{"compound": "4H-silicon carbide", "space_group": "P63mc, #186", "system": "pair made of a C interstitial and B substituting for Si, 4H polytype, charge -1, Cs symmetry, local vibrational mode: the 2nd highest of 3", "method": "r²SCAN", "share of the mode's kinetic energy (on the defect's B)": 0.47, "share of the mode's kinetic energy (on a C 1.57 Å from the defect's B)": 0.34, "share of the mode's kinetic energy (on a C 1.61 Å from the defect's B)": 0.09, "angle of the motion from the c axis (for the defect's B) [degrees]": 16}
{"compound": "hydroxylated hexagonal La2O3(0001) (10.0 OH nm⁻²)", "system": "reaction O-Hf(NEtMe)3* + H2O → O-Hf(NEtMe)2(OH)* + HNEtMe (co-reactant's ligand exchange; following O-H* + Hf(NEtMe)4 → O-Hf(NEtMe)3* + HNEtMe; the grafted Hf is bonded to one O and one OH of the surface), 1.20 nm² simulation cell", "method": "transition-state theory on ωB97M-V//r2SCAN+rVV10", "remark": "r2SCAN+rVV10 missed its lab check on barriers; the barrier may be largely the molecule's release from another site", "log10 of the rate constant of crossing the barrier in s⁻¹ (from the adsorbed state, 100 °C)": 9.7, "log10 of the rate constant of crossing the barrier in s⁻¹ (from the adsorbed state, 200 °C)": 10.4, "log10 of the rate constant of crossing the barrier in s⁻¹ (from the adsorbed state, 300 °C)": 10.8, "log10 of the rate constant of crossing the barrier in s⁻¹ (from the adsorbed state, 400 °C)": 11.1}
{"compound": "vacuum-separated HfO2 (001) slab containing 6 cation planes and constructed from the tetragonal structure (space group P42/nmc)", "system": "orientation referred to a 3.6 Å × 3.6 Å × 5.2 Å cell, in-plane strain εxx = εyy = -3%, uncovered faces", "method": "r2SCAN+rVV10", "remark": "not checked against measurements", "mean bond length in cation layer 1 (counted from the surface, mean of both faces) [Å]": 2.020, "mean bond length in cation layer 2 (counted from the surface, mean of both faces) [Å]": 2.079, "mean bond length in cation layer 3 (counted from the surface, mean of both faces) [Å]": 2.096}
{"compound": "H at the [1-100](11-24) STGB in hcp Ru (tilt axis [1-100], boundary plane (11-24))", "system": "solute coverage of one atom per 0.65 nm²", "method": "RPBE", "remark": "the same calculation in r2SCAN missed its lab check", "segregation energy from an interstitial site in bulk Ru (negative if bound) (most stable site) [eV]": -0.36}
{"compound": "amorphous Ga-Zn oxide (Ga:Zn = 5:1)", "system": "O atom (neighbours Ga at 1.84 Å (which has 5 O), Zn at 1.87 Å (4 O), Ga at 1.87 Å (5 O); 2.74 Å from the defect) at an O vacancy holding one H (charge +1; as H on metal; the missing O was bonded to 3 Ga; nearest metals Ga at 1.8 Å, Ga at 2.0 Å, Ga at 2.0 Å, Zn at 3.2 Å and Ga at 3.4 Å)", "method": "r²SCAN", "remark": "such values missed their lab check; a learned potential made the glass; includes a lasting rearrangement of the glass", "quadrupole coupling C_Q of ¹⁷O [MHz]": 3.85, "field-gradient asymmetry η": 0.39}
{"compound": "the gas-phase dissociative ionization e⁻ + NH2Br → NH2⁺ + Br + 2 e⁻", "method": "PBE0-D3(BJ)//ωB97X-D3(BJ)", "remark": "not checked against measurements", "thermochemical threshold energy at 0 K [eV]": 13.23}
{"compound": "amorphous GaZnO_x (Ga/Zn = 2/1)", "system": "H atom (neighbours Ga at 1.62 Å (which has 3 O), Ga at 1.75 Å (4 O); nearest O at 2.53 and 2.58 Å) at an O vacancy holding one H (charge 0; as H on metal; the missing O was bonded to 2 Ga and 1 Zn; nearest metals Ga at 1.6 Å, Ga at 1.8 Å, Zn at 2.1 Å, Ga at 3.2 Å and Ga at 3.3 Å)", "method": "HSE06 on r2SCAN geometries", "remark": "a learned potential made the glass; this form is never the stable one in HSE06", "net s spin on the atom (in its PAW sphere) [electrons]": 0.000}
{"compound": "the aqueous cleavage of the Si-Si bond of Si(SiH3)F2-SiH3 (a cluster model of silicon) by HF", "system": "no further explicit waters, etchant at 1 mol/L, direct path with no adduct", "method": "r2SCAN-D4/SMD//B3LYP-D4", "remark": "this method missed its lab check; the change with temperature is unreliable", "log10 of the Eyring rate per bond in s⁻¹ (80 °C, 1 mol/L of etchant)": -9.4}